We ran r2SCAN+rVV10 on PuGeI<sub>6</sub> (C2/m) and found that its field gradient Vzz (Ge) is 3.95 ×10²¹ V/m², its field gradient's asymmetry (Ge) is 0.48, its quadrupole coupling size (Ge) is 18.7 MHz and its highest NQR line (Ge) is 3.06 MHz. We ran DFT-r2SCAN on Sr<sub>4</sub>RhNbO<sub>8</sub> (Cmmm) and found that its field gradient Vzz (Rh) is -2.77 ×10²¹ V/m², its field gradient's asymmetry (Rh) is 0.08, its field gradient Vzz (Nb) is 2.68 ×10²¹ V/m², its field gradient's asymmetry (Nb) is 0.11, its quadrupole coupling size (Nb) is 20.7 MHz and its highest NQR line (Nb) is 3.45 MHz. When Cs<sub>2</sub>Sn(PO<sub>4</sub>)<sub>2</sub> (P-3) is calculated with DFT-r2SCAN, the field gradient Vzz (Cs) is 0.43 ×10²¹ V/m², the field gradient's asymmetry (Cs) is 0.00, the quadrupole coupling size (Cs) is 0.035 MHz, the highest NQR line (Cs) is 0.008 MHz, the field gradient Vzz (Sn) is 1.69 ×10²¹ V/m² and the field gradient's asymmetry (Sn) is 0.00. When Ra<sub>2</sub>AuInO<sub>4</sub> (P4/mmm) is calculated with DFT-r2SCAN, the field gradient Vzz (Ra) is 27.7 ×10²¹ V/m², the field gradient's asymmetry (Ra) is 0.00, the field gradient Vzz (In) is 17.6 ×10²¹ V/m², the field gradient's asymmetry (In) is 0.00, the quadrupole coupling size (In) is 329 MHz and the highest NQR line (In) is 54.8 MHz.